A Br_{S} center (site 1 of 3) in wurtz-stannite copper cadmium tin sulfide (substitution level 1/16) was studied in HISS, where its calculated gap between filled and empty levels equals 0.810 eV, its net spin moment of the cell equals 1 μB and its largest spin moment on one atom equals 0.199 μB.